DFT results

Formula; System; Method; Remark; Layer-averaged cation Bader charge (cation layer 1) [e]; Layer-averaged cation Bader charge (cation layer 2) [e]; Layer-averaged cation Bader charge (cation layer 3) [e]; Layer-averaged cation Bader charge (cation layer 4) [e]; Layer-averaged cation Bader charge (cation layer 5) [e]; Layer-averaged cation Bader charge (cation layer 6) [e]
short-circuited TiN(111)/wz-Al0.67Sc0.33N(0001)/TiN(111) heterostructure with each electrode terminated by its Ti plane; 8 cation planes thick, ordered alloy with zigzag chains of the rarer cation, rock-salt TiN strained to fit the film, abrupt single-domain model, with 1/3 N removed for each outermost cation at its top interface, polarized away from the top interface, planes counted from the interface that the polarization points away from; r²SCAN+rVV10; "not checked against measurements; the electrode is strained by up to 5.6%"; 1.47; 2.22; 2.23; 2.23; 2.22; 2.22
a shorted capacitor of wurtzite Al0.67Sc0.33N (0001) between Pt(110) electrodes; 8 cation planes thick, ordered alloy with zigzag chains of the rarer cation, fcc Pt strained to fit the film, abrupt single-domain model, planes counted from the interface that the polarization points away from; r²SCAN+rVV10; "not checked against measurements; the electrode is strained by up to 6.5%"; 2.22; 2.23; 2.23; 2.23; 2.23; 2.23
ferroelectric Pca2_1 Hf0.5Zr0.5O2(111) film sandwiched between Ru(0001) electrodes under short-circuit conditions; 6 cation planes thick, ordered alloy, hcp Ru strained to fit the film, abrupt single-domain model, polarization counted from cubic fluorite, with 1 O removed for each outermost cation at its top interface, polarized away from the top interface, planes counted from the interface that the polarization points away from; r²SCAN+rVV10; not checked against measurements; 2.13; 2.67; 2.67; 2.67; 2.67; 2.51
wurtzite GaN(0001) sandwiched between short-circuited Zr(0001) electrodes; 8 cation planes thick, hcp Zr strained to fit the film, single domain, planes counted from the interface that the polarization points away from; r²SCAN+rVV10; "not checked against measurements; an electrode reconstructed; an interface reacted"; -0.13; 1.61; 1.62; 1.62; 1.62; 1.62
short-circuited Al(111)/wurtzite Al0.67Sc0.33N(0001)/Al(111) capacitor; 8 cation planes thick, ordered alloy with zigzag chains of the rarer cation, fcc Al strained to fit the film, abrupt single-domain model, with 1/3 O added for each outermost cation at its top interface, polarized away from the top interface, planes counted from the interface that the polarization points away from; r²SCAN+rVV10; "not checked against measurements; an electrode reconstructed"; 2.23; 2.23; 2.23; 2.23; 2.23; 2.23
a shorted capacitor of wurtzite Al0.75Sc0.25N (0001) between Ti-ended TiB2(0001) electrodes; 8 cation planes thick, ordered alloy with zigzag chains of the rarer cation, AlB2-type TiB2 strained to fit the film, abrupt single-domain model, planes counted from the interface that the polarization points away from; r²SCAN+rVV10; "not checked against measurements; the electrode is strained by up to 6.8%"; 2.24; 2.26; 2.26; 2.26; 2.26; 2.26
(001)-oriented polar orthorhombic Hf0.5Zr0.5O2 (space group Pca2_1) between short-circuited titanium-terminated TiN(111) electrodes; 8 cation planes thick, ordered alloy, rock-salt TiN strained to fit the film, abrupt single-domain model, polarization counted from cubic fluorite, with Ti in place of all the outermost cations at its top interface, polarized away from the top interface, planes counted from the interface that the polarization points away from; r²SCAN+rVV10; "not checked against measurements; the film became distorted at an interface"; 1.95; 2.66; 2.67; 2.67; 2.67; 2.64
short-circuited CoAl(001)/wz-AlN(0001)/CoAl(001) heterostructure with each electrode terminated by its Al plane; 8 cation layers in the film, CoAl (CsCl prototype) strained to the film's in-plane lattice, sharp-interface monodomain model, layers indexed from tail to head of P; r²SCAN+rVV10; not checked against measurements; 2.39; 2.40; 2.40; 2.40; 2.40; 2.40
BaTiO3(001) thin-film capacitor (polar tetragonal P4mm phase) with TiC(001) electrodes at zero bias (short circuit); 16 cation planes thick, ending in TiO2 below and BaO above, rock-salt TiC strained to fit the film, abrupt single-domain model, polarized toward the top interface, planes counted from the interface that the polarization points away from; r²SCAN+rVV10; "not checked against measurements; the electrode is strained by up to 8.2%"; 2.21; 1.57; 2.29; 1.56; 2.29; 1.56
tetragonal BaTiO3(001) thin film (space group P4mm) with vanadium (001) top and bottom electrodes shorted together; 17 cation planes thick, ending in BaO, bcc V strained to fit the film, abrupt single-domain model, polarity named as it started, planes counted from the interface that the polarization points away from; r²SCAN+rVV10; "not checked against measurements; the electrode is strained by up to 5.9%; the film lost most of its polarization as it relaxed"; 1.42; 2.21; 1.56; 2.26; 1.56; 2.27
a shorted capacitor of tetragonal (P4mm) KNbO3 (001) between Al(001) electrodes; 16 cation planes thick, ending in NbO2 below and KO above, fcc Al strained to fit the film, abrupt single-domain model, polarized away from the top interface, planes counted from the interface that the polarization points away from; r²SCAN+rVV10; "not checked against measurements; an electrode reconstructed"; 0.78; 2.85; 0.83; 2.86; 0.83; 2.86
short-circuited SrRuO3/BaTiO3/SrRuO3 (001) capacitor with a tetragonal P4mm film and SrO-terminated electrodes; 17 cation planes thick, ending in TiO2, cubic perovskite SrRuO3 strained to fit the film, abrupt single-domain model, planes counted from the interface that the polarization points away from; r²SCAN+rVV10; not checked against measurements; 2.30; 1.56; 2.30; 1.56; 2.30; 1.56